Computed values

La5Y3Sb8 (R-3m), neutral Y-on-La antisite (site 1 of 3), 32-atom cell, from the pure elements; DFT-PBEsol; defect formation energy 0.0 eV
Fe2Pt3 (Fdd2); MEAM (force field); Hill-averaged shear modulus G_H 97.56 GPa; Young's modulus (Voigt–Reuss–Hill average) 256.9 GPa; Hill-averaged Poisson ratio 0.317; longitudinal sound velocity v_l (polycrystalline) 4.649 km/s; transverse elastic wave velocity in the polycrystal 2.408 km/s; Debye temperature from elastic constants 334.9 K
La4As2TeS (Imma), neutral Te vacancy, 32-atom cell, from the pure elements; rMS-RPBEl (remark: doubtful: it includes the strain energy of another functional's geometry); defect formation energy 3.8 eV
ordered ZnS0.8Se0.2 (I-4); SevenNet-0+D3(BJ) (machine-learned potential); bulk modulus B 74 GPa
AgCu3(1 1 0) (P4/mmm), 5.7 Å film; HSE03; theoretical energy band gap 0.0 eV
ScZrGa4(0 1 0) (Imm2), 6.6 Å film; DFT-HSE06; theoretical energy band gap 0.0 eV
Pb3Cd3S4Se2 (Cm), In at the Cd position (next to 4 S), 1 in 9; vdW-DF-cx (remark: doubtful: it includes the strain energy of another functional's geometry); energy of substitution 0.5 eV
Ca2AgGa6Sn (P-4m2), neutral Ag-on-Ca antisite, 30-atom cell, from the pure elements; DFT-PBEsol; defect formation energy 2.8 eV
ZrPt8(1 0 0) (I4/mmm), 8.4 Å film; DFT-HSE06; theoretical energy band gap 0.0 eV
Hf2ZrAlN (Cmc2_1); DFT-HSE06; average volume per atom 17 Å^3/atom
Mg3TaTi2Os6 (Cmmm); DFT-PBEsol; average DOS within approximately ±0.4 eV of the Fermi level 0.836 states/eV per atom; Hill-averaged shear modulus G_H 93.38 GPa; Young's modulus (Voigt–Reuss–Hill average) 241.6 GPa; Γ-point frequency of the computational cell's topmost phonon branch 346.5 cm-1; E_mix (ref. MgTaOs2 and MgTiOs2, both P4/mmm) -2.874 meV atom⁻¹; Hill-averaged Poisson ratio 0.293
Pd5BiSe2 (I4/mmm), free-standing 2D crystal, 1 layer; r2SCAN+D3(BJ); average nearest-neighbor distance 2.572 Å; vertical height h between the lowest and highest atoms 6.739 Å; a 4.123 Å